Nd2Zn3Tl3 (Pmmm) was studied in GGA-PBE, where its a-axis length equals 4.518 angstrom, its unit cell dimension b equals 4.716 angstrom, its c equals 9.389 angstrom, its density equals 9.113 g/cc, its average nearest-neighbor distance equals 3.214 angstrom and its min. Zn–1NN distance equals 3.184 angstrom. tetragonal ordered Zn0.25Cd0.75Se (No. 121) (uniaxial strain ∥ [110]: -1.6%) was studied in PBE+D3(BJ), where its a-axis length equals 6.373 angstrom, its c equals 9.226 angstrom, its density equals 6.370 g/cc, its average nearest-neighbor distance equals 2.618 angstrom, its min. Zn–1NN distance equals 2.551 angstrom and its maximum distance from Zn to its first-shell neighbors equals 2.567 angstrom. Within AM05, monoclinic Ta3GeSi5 (No. 8) (keeping the W3GeSi5 lattice) is found to have an electronic DOS in a window of about ±0.2 eV centered on the Fermi energy of 0.264 states/eV per atom. rhombohedral CSi7 (No. 146) was studied in GGA-PBE, where its electronic DOS in a window of about ±0.2 eV centered on the Fermi energy equals 0.126 states/eV per atom. Measurements on Cu3Al (phase not stated) find a formation enthalpy of -16.8 kcal/mol (298 K). orthorhombic Cu3Al (No. 47) was studied in r2SCAN meta-GGA, where its formation energy from the elements equals -0.15 eV/atom. WHfSi2O8 (Imm2) (-1% biaxial strain in the (001) plane) was studied in GGA-PBEsol (remark: doubtful: the gap is so narrow that the bands may be inverted), where its m_e* equals 1.57 m_e. tetragonal ordered GaP0.4As0.4Sb0.2 (No. 119) (keeping the In5P2As2Sb lattice) was studied in DFT-LDA, where its average nearest-neighbor distance equals 2.594 angstrom and its mean Ga-site bond distance (CN = 4) equals 2.617 angstrom. monoclinic HfZr2VN4 (No. 12) was studied in r2SCAN meta-GGA, where its mean V-site bond distance (CN = 6) equals 2.228 angstrom.